Computed values

Crystal; Space group; System; Theory; Calculated band gap [eV]; lab value
Cd1 N2 Zr1; I4_1/amd, no. 141; -; DFT-HSE06; 1.58; -
C8H20AuF6N4P; C2/m; at 4 GPa; r2SCAN+rVV10; 3.60; -
Co5 Ir1; P-62m, no. 189; +2.4% shear strain between [1-100] and [0001]; DFT (LDA); 0.00; -
Ti2MoRuN4; P-6m2; -; DFT-r2SCAN; 0.00; -
Hf3 O9 Pb2 Sn1; Cmmm, no. 65; on the lattice of Pb2SnTi3O9; DFT-HSE06; 3.01; -
R-phase NiTi; P-3, no. 147; +2% biaxial strain in the (0001) plane, other dimensions held; DFT-PBEsol; 0.00; unstrained NiTi (austenite, Pm-3m): band gap 0 eV (metallic, no gap)
La1 P1 S1 Zn1; R-3m, no. 166; -; DFT-HSE06; 0.92; -
Rb3MnO4; I-42m; on the lattice of K3MnO4; DFT-HSE06; 3.68; -